Computed values

We ran harmonic transition-state theory on r²SCAN+rVV10//rev-vdW-DF2 on the reaction CH$_3$OH* → CH$_3$O* + H* on Ir(211) precovered with 1.6 hfac per nm² (1.82 nm² cell, hfac: hexafluoroacetylacetonate) (remark: the same calculation in rev-vdW-DF2 missed its lab check on clean surfaces' barriers) and found that its log10 of the forward rate constant in s⁻¹ at 200 °C is 4.6, its log10 of the forward rate constant in s⁻¹ at 300 °C is 6.0, its log10 of the forward rate constant in s⁻¹ at 400 °C is 7.1 and its 300 °C reverse rate constant per site at unit coverages, log10(k/s⁻¹) is 1.6.

When Hf(NH$_2$)Br$_3$* → HfBr$_3$* + NH$_2$* on Hf/N-terminated HfN(100) is calculated with harmonic transition-state theory on RPBE//rev-vdW-DF2, the log10 of the forward rate constant in s⁻¹ at 200 °C is -3.0, the log10 of the forward rate constant in s⁻¹ at 300 °C is -0.2, the log10 of the forward rate constant in s⁻¹ at 400 °C is 1.8 and the 300 °C reverse rate constant per site at unit coverages, log10(k/s⁻¹) is 10.6.

When splitting of chemisorbed SiBrCl$_2$ into adsorbed SiBrCl and a chlorine adatom on Si-terminated Mo$_5$Si$_3$(110) is calculated with harmonic transition-state theory on RPBE//rev-vdW-DF2, the log10 of the forward rate constant in s⁻¹ at 200 °C is 10.9, the log10 of the forward rate constant in s⁻¹ at 300 °C is 11.2, the log10 of the forward rate constant in s⁻¹ at 400 °C is 11.5 and the 300 °C reverse rate constant per site at unit coverages, log10(k/s⁻¹) is 3.8.

We ran harmonic transition-state theory on r²SCAN+rVV10//rev-vdW-DF2 on the reaction CH$_3$OH* + F* → CH$_3$O* + HF* on Rh(111) precovered with 9.9 F per nm² (1.01 nm² cell) (remark: the same calculation in rev-vdW-DF2 missed its lab check on clean surfaces' barriers; the slab's lower magnetic state isn't used) and found that its log10(k$_f$/s⁻¹) at 200 °C, per site at unit coverages is 4.9, its log10(k$_f$/s⁻¹) at 300 °C, per site at unit coverages is 6.4 and its log10(k$_f$/s⁻¹) at 400 °C, per site at unit coverages is 7.5.

When SiH$_2$I$_2$* → SiHI$_2$* + H* on Cl-precovered, Si-terminated CoSi$_2$(111) (9.0 Cl/nm²) (1.12 nm² cell) is calculated with harmonic transition-state theory on RPBE//rev-vdW-DF2 (remark: the surface itself rearranges; the layer rearranges into a higher form than its reference, and a lower one may exist; may include a further rebuilding of the surface; the reactant is unbound in this method, so this means little), the log10 of the forward rate constant in s⁻¹ at 200 °C is -20.3, the log10 of the forward rate constant in s⁻¹ at 300 °C is -14.5 and the log10 of the forward rate constant in s⁻¹ at 400 °C is -10.4.

We ran harmonic transition-state theory on RPBE//rev-vdW-DF2 on the reaction CH3CH(CH3)OH* → CH3CH(CH3)O* + H* on Mo(110) precovered with 1.8 CH2CHCHCH2 per nm² (1.12 nm² cell) (remark: the layer has a lower arrangement that the search missed; may be too fast, as any rise to the separated fragments isn't counted; the reactant is unbound in this method, so this means little) and found that its log10 of the forward rate constant in s⁻¹ at 200 °C is 10.8, its log10 of the forward rate constant in s⁻¹ at 300 °C is 11.2 and its log10 of the forward rate constant in s⁻¹ at 400 °C is 11.5.

When the reaction Ru(cymene)(tmm)* → Ru(cyclo[C(CH(CH3)2)CHCHC(CH2)CHCH])(tmm)* + H* on Ru(0001) precovered with 10.1 H per nm² (1.59 nm² cell, cymene: p-cymene, tmm: trimethylenemethane) is calculated with harmonic transition-state theory on rev-vdW-DF2 (remark: this method missed its lab check on clean surfaces' barriers; the search may have missed a lower arrangement of the layer; may be too fast, as any rise to the separated fragments isn't counted), the log10 of the forward rate constant in s⁻¹ at 200 °C is 10.8, the log10 of the forward rate constant in s⁻¹ at 300 °C is 11.2 and the log10 of the forward rate constant in s⁻¹ at 400 °C is 11.5.

We ran harmonic transition-state theory on RPBE//rev-vdW-DF2 on the reaction AlF* + H* → Al* + HF* on Al-terminated Ni2Al3(10-11) (remark: a lower path, on which other bonds change too, may exist) and found that its log10(k$_f$/s⁻¹) at 200 °C, per site at unit coverages is -16.3, its log10(k$_f$/s⁻¹) at 300 °C, per site at unit coverages is -11.3, its log10(k$_f$/s⁻¹) at 400 °C, per site at unit coverages is -7.7 and its 300 °C reverse rate constant per site at unit coverages, log10(k/s⁻¹) is 6.7.

When MoO$_2$Br$_2$* → MoOBr$_2$* + O* on Cl-precovered, Si-terminated Mo$_3$Si(110) (7.4 Cl/nm²) (1.35 nm² cell) is calculated with harmonic transition-state theory on r²SCAN+rVV10//rev-vdW-DF2 (remark: the same calculation in rev-vdW-DF2 missed its lab check on clean surfaces' barriers; the layer rearranges into a higher form than its reference, and a lower one may exist; the saddle has no imaginary mode on a rigid slab; may be too fast, as any rise to the separated fragments isn't counted), the log10 of the forward rate constant in s⁻¹ at 200 °C is 6.0, the log10 of the forward rate constant in s⁻¹ at 300 °C is 6.9 and the log10 of the forward rate constant in s⁻¹ at 400 °C is 7.6.

We ran harmonic transition-state theory on r²SCAN+rVV10//rev-vdW-DF2 on the reaction Ru(Me-amd)2(CO)2* → Ru(Me-amd)2(CO)* + CO* on Al-terminated RuAl(100) precovered with 22.3 Ru per nm² (1.61 nm² cell, Me-amd: N,N'-dimethylacetamidinate) (remark: the same calculation in rev-vdW-DF2 missed its lab check on clean surfaces' barriers; may include the slab's own magnetism; an adsorbed state may be short-lived; the program warned about an electronic state; the search may have missed a lower arrangement of the layer; may be too fast, as any rise to the separated fragments isn't counted) and found that its log10 of the forward rate constant in s⁻¹ at 200 °C is 10.6, its log10 of the forward rate constant in s⁻¹ at 300 °C is 11.1 and its log10 of the forward rate constant in s⁻¹ at 400 °C is 11.4.

We ran harmonic transition-state theory on RPBE//rev-vdW-DF2 on the reaction TiF4* + H* → TiF3* + HF* on Si/Ti-terminated C54-TiSi2(131) (axes a < b < c) (remark: the saddle is only one stage's, and another may be higher; DFT didn't follow the whole path) and found that its log10(k$_f$/s⁻¹) at 200 °C, per site at unit coverages is 2.8, its log10(k$_f$/s⁻¹) at 300 °C, per site at unit coverages is 4.8, its log10(k$_f$/s⁻¹) at 400 °C, per site at unit coverages is 6.2 and its 300 °C reverse rate constant per site at unit coverages, log10(k/s⁻¹) is 8.6.

When the reaction SiH3CH3* → SiH2CH3* + H* on Co/Si-terminated CoSi(100) precovered with 8.5 Cl per nm² (1.17 nm² cell) is calculated with harmonic transition-state theory on r²SCAN+rVV10//rev-vdW-DF2 (remark: the same calculation in rev-vdW-DF2 missed its lab check on clean surfaces' barriers; the surface itself rearranges; the energy of spin polarization is rev-vdW-DF2's; the slab's lower magnetic state isn't used), the log10 of the forward rate constant in s⁻¹ at 200 °C is 1.3, the log10 of the forward rate constant in s⁻¹ at 300 °C is 2.9, the log10 of the forward rate constant in s⁻¹ at 400 °C is 4.0 and the decadic logarithm of the reactive sticking coefficient at 300 °C in the absence of blocking by the layer is -9.6.

When the reaction Ni(tmeda)Cl2* → NiCl2* + tmeda* on Ni/Si-terminated NiSi(111) precovered with 5.2 CH3 per nm² (1.54 nm² cell, tmeda: tetramethylethylenediamine) is calculated with harmonic transition-state theory on rev-vdW-DF2 (remark: this method missed its lab check on clean surfaces' barriers; DFT didn't follow the whole path; may be too fast, as any rise to the separated fragments isn't counted), the log10 of the forward rate constant in s⁻¹ at 200 °C is 3.4, the log10 of the forward rate constant in s⁻¹ at 300 °C is 5.0, the log10 of the forward rate constant in s⁻¹ at 400 °C is 6.2 and the decadic logarithm of the reactive sticking coefficient at 300 °C in the absence of blocking by the layer is -7.4.

When H$_2$* + Br* → HBr* + H* on the Mo/Si-terminated (110) surface of tetragonal MoSi$_2$ is calculated with harmonic transition-state theory on rev-vdW-DF2 (remark: this method missed its lab check on barriers), the log10(k$_f$/s⁻¹) at 200 °C, per site at unit coverages is -1.6, the log10(k$_f$/s⁻¹) at 300 °C, per site at unit coverages is 0.8, the log10(k$_f$/s⁻¹) at 400 °C, per site at unit coverages is 2.5 and the 300 °C reverse rate constant per site at unit coverages, log10(k/s⁻¹) is 12.0.